DFT results

| compound | case | theory | remark | result |
|---|---|---|---|---|
| bromine transfer from adsorbed SiH₃Br to the Si-terminated HfSi(210) surface (b < c < a setting) to form adsorbed SiH₃ | - | r²SCAN+rVV10//rev-vdW-DF2 | not checked against measurements | reaction energy (each species adsorbed separately) -0.37 eV |
| fluorinated (0001)-oriented alpha-phase Al₂O₃, fluorine areal density 15.3×10¹⁴ cm⁻² | ligand transfer F* + SiCl(CH3)3 → Cl* + SiF(CH3)3, which hands Cl to a top Al atom (originally bonded to 3 O and 3 F), 1.37 nm² slab cell | HSE06-D3(BJ)//r²SCAN+rVV10 | not checked against measurements; a surface atom is also pulled from its site | reaction energy (from the separated reactants to the adsorbed products, before desorption) 1.40 eV |
| surface reaction cyclo[CCHCH₂CH₂CHCHCHCH]ad → cyclo[CCHCH₂CHCHCHCHCH]ad + Had on Al/Cu-terminated θ-CuAl₂(101) | - | optB88-vdW//rev-vdW-DF2 | not checked against measurements | reaction energy (each species adsorbed separately) 0.24 eV |
| non-crystalline SrTiO₃ | reaction Ti-O + NH3 → Ti-NH2 + H-O of one molecule with one Ti-O bond, on average for 3 bonds taken as representative | PBE0-D3(BJ) on r²SCAN+rVV10 geometries | the same calculation in r2SCAN+rVV10 missed its lab check on reaction energies; a learned potential made the glass; the search is unsure in glasses with a metal; at some sites the attacked bond doesn't fully break | reaction energy (from the free gas and the empty glass, negative if favourable) 1.10 eV |
| the reaction Al(CH3)2ClI* → Al(CH3)2Cl* + I* on Al-terminated D023-ZrAl3(110) | - | RPBE//rev-vdW-DF2 | this method puts whole depositions too far uphill | reaction energy (each species adsorbed separately) -0.35 eV |
| surface reaction CH₃CH₂I_ads → C₂H₅_ads + I_ads on Mo(110) with 3.6 × 10¹⁴ cm⁻² of preadsorbed PF₃ | slab cell with a surface area of 1.12 nm² | r²SCAN+rVV10//rev-vdW-DF2 | not checked against measurements | reaction energy (each species adsorbed separately) -2.19 eV |
| CH₃OH* → CH₃O* + H*, Ru(10-15), 2.4 Me-amd nm⁻² precoverage | 1.69 nm² cell, Me-amd: N,N'-dimethylacetamidinate | RPBE//rev-vdW-DF2 | not checked against measurements | reaction energy (each species adsorbed separately) 0.14 eV |
| CH₃CHC(a) → CH₂CHC(a) + H(a) on the Si-terminated (110) face of Mo₅Si₃ | - | optB88-vdW//rev-vdW-DF2 | not checked against measurements | reaction energy (each species adsorbed separately) 0.01 eV |